First-principles data

With RPBE//rev-vdW-DF2, we obtain for the reaction Ta(NH2)(HF)F4* → Ta(NH2)F4* + HF* on N-terminated ε-TaN(10-11) (remark: freeing the products takes more than this barrier; no saddle was found on the path; a reactant or product has no intact minimum; the top lies below the separated reactants or products) an energy barrier of the proposed pathway from the adsorbed reactant of -0.16 eV.

Calculations on the reaction Al(CH3CH(CH2)CH3)3* → Al(CH3CH(CH2)CH3)2* + CH3CH(CH2)CH3* on Al-terminated θ-CuAl2(001) with RPBE//rev-vdW-DF2 (remark: no saddle, as the path falls straight to the products; the reactant is unbound in this method, so this means little) yield an energy barrier of the proposed pathway from the adsorbed reactant of 0.48 eV.